Crystal, Symmetry, Method, Result
Ta2WZrSe8, P3m1, rSCAN, density of states within about 0.4 eV of the Fermi level 0.398 states/eV per atom
cubic perovskite BaMoO3, -, LAK, density of states within about 0.2 eV of the Fermi level 0.420 states/eV per atom